Calculated properties

model SiOCH: methylated a-SiO₂, 2.8 Si-CH₃ nm⁻², 1.4 OH nm⁻², reaction O-H* + Mo(PhEt)2 → O-Mo(PhEt)(PhEt·H)* (Mo(PhEt)2 = bis(ethylbenzene)molybdenum), 1.45 nm² periodic slab, gas held at 10 Pa / transition-state theory on HSE06-D3(BJ)//r²SCAN+rVV10 (remark: r2SCAN+rVV10 missed its lab check on sticking probabilities; a lower path may exist; one patch of a glass that a learned potential made; the product can fall back, so it assumes a further step that takes 1 s; the saddle may be that of another motion; the slab may have a lower form) / log10 of the net rate per site in s⁻¹, ignoring competing reactions (150 °C) -10.9 / log10 of the net rate per site in s⁻¹, ignoring competing reactions (250 °C) -11.8 / log10 of the net rate per site in s⁻¹, ignoring competing reactions (350 °C) -12.4 / log10 of the net rate per site in s⁻¹, ignoring competing reactions (450 °C) -12.8
amorphous WO3 with 4.1 OH per nm² (a model of tungsten's native oxide), reaction [C5H13O2Si]* + Ru(tmm)(CO)3 → [C5H13O2Si]Ru(tmm)(CO)2* + CO (Ru(tmm)(CO)3 = tricarbonyl(trimethylenemethane)ruthenium) at a full inhibitor layer of trimethoxy(propyl)silane (bound by Si(nPr)(OMe)3 + H* → SiC5H13O2* + CH4O; 2.0 per nm²), less one molecule per cell,, 1.46 nm² cell, gas at 10 Pa / transition-state theory on HSE06-D3(BJ)//r²SCAN+rVV10 (remark: not checked against measurements; an unconfirmed saddle; one patch of a glass that a learned potential made; with estimated vibrations) / log10 of the net rate per site in s⁻¹, ignoring competing reactions (150 °C) -15.0 / log10 of the net rate per site in s⁻¹, ignoring competing reactions (250 °C) -12.3 / log10 of the net rate per site in s⁻¹, ignoring competing reactions (350 °C) -10.5
clean Ru(0001), reaction [C2F3O2]* + Ru(EtCp)2 → EtCp* + [C2F3O2]Ru(EtCp)* (Ru(EtCp)2 = bis(ethylcyclopentadienyl)ruthenium) at a full inhibitor layer of CF3COOH (bound by CF3COOH → C2O2F3* + ½ H2; 6.3 per nm²), 1.57 nm² periodic slab, gas held at 10 Pa / transition-state theory on rev-vdW-DF2//r²SCAN+rVV10 (remark: not checked against measurements; a structure isn't fully relaxed; a surface atom is drawn up, over an unknown barrier; from a constrained structure, not a true saddle; its electronic state is in doubt; the final products' energy is unknown; with estimated vibrations) / log10 of the net rate per site in s⁻¹, ignoring competing reactions (150 °C) -109.9 / log10 of the net rate per site in s⁻¹, ignoring competing reactions (250 °C) -89.2 / log10 of the net rate per site in s⁻¹, ignoring competing reactions (350 °C) -75.1
bare W(110), reaction Mo(CO)6 → Mo(CO)6* (between the inhibitors) at a full inhibitor layer of bis(dimethylamino)dimethylsilane (bound by SiMe2(NMe2)2 → SiC4H12N* + C2H6N*; 1.3 per nm²), 1.48 nm² cell, gas at 10 Pa / transition-state theory on rev-vdW-DF2//r²SCAN+rVV10 (remark: not checked against measurements; from a constrained structure, not a true saddle; the inhibitors move aside, over an unknown barrier; the top may be a constrained point on the way into the layer; with estimated vibrations) / log10 of the net rate per site in s⁻¹, ignoring competing reactions (150 °C) -3.5 / log10 of the net rate per site in s⁻¹, ignoring competing reactions (250 °C) -3.3 / log10 of the net rate per site in s⁻¹, ignoring competing reactions (350 °C) -3.1